DFT results

| Crystal | System | Method | Remark | Result |
|---|---|---|---|---|
| β-phase Si3N4 (0001) surface with areal densities of 6.0 OH/nm² and 6.0 NH/nm² | band of the N-H stretch of weakly hydrogen-bonded NH bonded to two Si (one mode per cell) at the reacting site after the step O-H* + SiMe3(NMe2) → O-SiMe3* + HNMe2, supercell cross-section 1.5 nm² | GGA-PBEsol | not checked against measurements; the product may have lower forms; rough, from few k-points | total in-plane IR intensity per cell (both components added) 38 km/mol |
| amorphous InGaZnO_x (In/Ga/Zn molar ratio 2/1/3) | Zn atom (neighbours O at 1.92, 1.93 and 2.04 Å; H at 1.69 Å; nearest metal In at 2.76 Å; 1.69 Å from the defect) at an O vacancy holding one H (charge +1; as H on metal; the missing O was bonded to 1 In, 1 Ga and 1 Zn; nearest metals Zn at 1.9 Å, In at 2.2 Å, In at 3.0 Å, Zn at 3.1 Å and Zn at 3.1 Å) | r²SCAN | not checked against measurements; a learned potential made the glass; includes a lasting rearrangement of the glass; without the cell's charged background, about 0.2 eV higher per unit of positive charge; with the core hole its sign may differ | Zn 1s binding energy shift without final-state effects, relative to the Zn average in the defect-free film 0.41 eV; initial-state Zn 1s core-level binding energy shift relative to the same atom in the defect-free structure 0.52 eV |
| a-InGaZnO4 (6.9 OH/nm²) | band of the Ga-O stretch of O bonded to Ga and Ti (mixed with the Ti-O stretch of OH bonded to Ga and Ti; Ti-Cl stretch of Cl bonded to Ti; one mode per cell) at the reacting site after the step O-H* + TiCl4 → O-TiCl3* + HCl, supercell cross-section 1.2 nm² | GGA-PBEsol | not checked against measurements; one small patch, and a learned potential made the glass; the product may have lower forms | absolute IR intensity A per cell (E-field perpendicular to the surface) 3.3 km/mol |
| MgO | Ti–vacancy defect pair (Ti_Mg–v_O), charge 0, spin 1, about C4v symmetry, nucleus: Mg with 5 O at 2.09 to 2.11 Å, 4.08 Å from the atom with the most spin | PBEsol on HSE06 geometries | the isotropic part lacks core polarization | ²⁵Mg isotropic hyperfine coupling constant 3.85 MHz; anisotropic ²⁵Mg hyperfine coupling constant b (A∥ = a + 2b) 0.11 MHz |